Calculated properties

Li2SnI4 (space group No. 12) was studied in r²SCAN, where its directional harmonic mean hole mass ⟨1/m_h*⟩⁻¹ equals 0.748 m0.

Within MACE-MPA-0 (machine-learned potential), Y4OS3 (space group No. 65) is found to have a minimum optical phonon frequency ω_min at the Γ point (imaginary modes negative) of 83.31 cm^-1.